DFT results

With PET-OMAD-S (machine-learned potential), we obtain for LaRhGe3 (space group I4mm) a formation energy from the elements of -0.80 eV atom⁻¹.
With GGA-PBEsol, we obtain for Pd₉V₂Ta (space group P-3m1, no. 164) a formation energy from the elements of -0.33 eV atom⁻¹.
With HSE, we obtain for In₂Cu₂SeSTe₂ (space group C2, no. 5) a formation energy from the elements of -0.49 eV atom⁻¹.
Calculations on PbBaBO₃Br (space group P3, no. 143) with r²SCAN yield a formation energy from the elements of -2.39 eV atom⁻¹.